DFT results

We ran DFT-r2SCAN on Ti2NbAs2 [No. 127] and found that its bare Drude plasma energy is 3.61 eV, its smallest eigenvalue of the unscreened plasma frequency tensor is 2.82 eV, its lowest bulk plasmon energy is 20.06 eV, its solar energy absorption of an opaque layer is 43 %, its luminous transmittance T_lum for a 10 nm thin film is 27 % and its hyperbolic bandwidth is 0.00 eV.

When Co2SeS3 [No. 164] is calculated with r2SCAN+rVV10, the bare Drude plasma energy is 3.74 eV, the smallest eigenvalue of the unscreened plasma frequency tensor is 2.93 eV, the lowest bulk plasmon energy is 22.67 eV, the solar energy absorption of an opaque layer is 46 %, the luminous transmittance T_lum for a 10 nm thin film is 28 % and the hyperbolic bandwidth is 0.00 eV.

When La2RuZn3 [R-3m] is calculated with DFT-r2SCAN, the bare Drude plasma energy is 4.24 eV, the smallest eigenvalue of the unscreened plasma frequency tensor is 3.64 eV, the lowest bulk plasmon energy is 12.08 eV, the quasi-static Q_LSPR (−ε1/ε2) at 633 nm is 0.15, the solar energy absorption of an opaque layer is 36 % and the luminous transmittance T_lum for a 10 nm thin film is 19 %.

When Ba4PdCu3 [No. 25] is calculated with DFT-r2SCAN, the bare Drude plasma energy is 3.05 eV, the smallest eigenvalue of the unscreened plasma frequency tensor is 2.14 eV, the lowest bulk plasmon energy is 6.05 eV, the quasi-static Q_LSPR (−ε1/ε2) at 633 nm is 0.35, the solar energy absorption of an opaque layer is 47 % and the luminous transmittance T_lum for a 10 nm thin film is 43 %.

When CsPaPt2Sb2 [No. 164] is calculated with r2SCAN+rVV10, the bare Drude plasma energy is 1.34 eV, the smallest eigenvalue of the unscreened plasma frequency tensor is 0.75 eV, the lowest bulk plasmon energy is 11.36 eV, the solar energy absorption of an opaque layer is 59 %, the luminous transmittance T_lum for a 10 nm thin film is 34 % and the hyperbolic bandwidth is 0.00 eV.

We ran DFT-r2SCAN on Ca3Au8Al3 [No. 12] and found that its bare Drude plasma energy is 4.30 eV, its smallest eigenvalue of the unscreened plasma frequency tensor is 3.60 eV, its lowest bulk plasmon energy is 11.43 eV, its quasi-static Q_LSPR (−ε1/ε2) at 633 nm is 0.88, its solar energy absorption of an opaque layer is 30 % and its luminous transmittance T_lum for a 10 nm thin film is 31 %.

When Pt8Cu3B2 [No. 12] is calculated with DFT-r2SCAN, the bare Drude plasma energy is 4.89 eV, the smallest eigenvalue of the unscreened plasma frequency tensor is 4.18 eV, the lowest bulk plasmon energy is 22.94 eV, the quasi-static Q_LSPR (−ε1/ε2) at 633 nm is 0.21, the solar energy absorption of an opaque layer is 36 % and the luminous transmittance T_lum for a 10 nm thin film is 22 %.

We ran DFT-r2SCAN on Nb2Cr3Mn [R-3m] and found that its bare Drude plasma energy is 3.59 eV, its lowest bulk plasmon energy is 10.21 eV, its solar energy absorption of an opaque layer is 39 %, its luminous transmittance T_lum for a 10 nm thin film is 12 % and its mean imaginary part of the interband dielectric function from 800 to 2500 nm is 44.

We ran DFT-r2SCAN on Cu3Ag [No. 139] and found that its bare Drude plasma energy is 9.00 eV, its smallest eigenvalue of the unscreened plasma frequency tensor is 8.92 eV, its lowest bulk plasmon energy is 8.98 eV, its quasi-static Q_LSPR (−ε1/ε2) at 633 nm is 1.7, its solar energy absorption of an opaque layer is 18 % and its luminous transmittance T_lum for a 10 nm thin film is 44 %.

When SiSe2F5 [No. 12] is calculated with r2SCAN+rVV10, the bare Drude plasma energy is 1.70 eV, the smallest eigenvalue of the unscreened plasma frequency tensor is 0.06 eV, the lowest bulk plasmon energy is 1.33 eV, the interband transition threshold is 3.75 eV, the spectral width of the transmission window above the plasmon is 2.42 eV and the solar energy absorption of an opaque layer is 84 %.

We ran DFT-r2SCAN on parkerite-type Ni3Bi2Se2 and found that its bare Drude plasma energy is 3.61 eV, its smallest eigenvalue of the unscreened plasma frequency tensor is 3.10 eV, its lowest bulk plasmon energy is 18.57 eV, its solar energy absorption of an opaque layer is 45 %, its luminous transmittance T_lum for a 10 nm thin film is 25 % and its hyperbolic bandwidth is 0.00 eV.

When Y2Hf3Zn2 [R3m] is calculated with DFT-r2SCAN, the bare Drude plasma energy is 2.00 eV, the smallest eigenvalue of the unscreened plasma frequency tensor is 1.62 eV, the lowest bulk plasmon energy is 14.60 eV, the solar energy absorption of an opaque layer is 43 %, the luminous transmittance T_lum for a 10 nm thin film is 21 % and the hyperbolic bandwidth is 0.00 eV.

When ScMgZr6 [No. 38] is calculated with DFT-r2SCAN, the bare Drude plasma energy is 2.20 eV, the smallest eigenvalue of the unscreened plasma frequency tensor is 2.00 eV, the lowest bulk plasmon energy is 14.49 eV, the quasi-static Q_LSPR (−ε1/ε2) at 633 nm is 0.03, the solar energy absorption of an opaque layer is 38 % and the luminous transmittance T_lum for a 10 nm thin film is 19 %.

When La3Cu9Ga2 [No. 71] is calculated with DFT-r2SCAN, the bare Drude plasma energy is 3.47 eV, the smallest eigenvalue of the unscreened plasma frequency tensor is 3.08 eV, the lowest bulk plasmon energy is 12.90 eV, the quasi-static Q_LSPR (−ε1/ε2) at 633 nm is 0.51, the solar energy absorption of an opaque layer is 35 % and the luminous transmittance T_lum for a 10 nm thin film is 27 %.

When CaCu5-type lanthanum pentanickel is calculated with DFT-r2SCAN, the bare Drude plasma energy is 3.96 eV, the smallest eigenvalue of the unscreened plasma frequency tensor is 3.69 eV, the lowest bulk plasmon energy is 8.52 eV, the quasi-static Q_LSPR (−ε1/ε2) at 633 nm is 0.28, the solar energy absorption of an opaque layer is 37 % and the luminous transmittance T_lum for a 10 nm thin film is 20 %.

We ran DFT-r2SCAN on Pd2Ag3 [No. 123] and found that its bare Drude plasma energy is 6.00 eV, its smallest eigenvalue of the unscreened plasma frequency tensor is 5.94 eV, its quasi-static Q_LSPR (−ε1/ε2) at 633 nm is 0.54, its solar energy absorption of an opaque layer is 34 %, its luminous transmittance T_lum for a 10 nm thin film is 31 % and its hyperbolic bandwidth is 0.00 eV.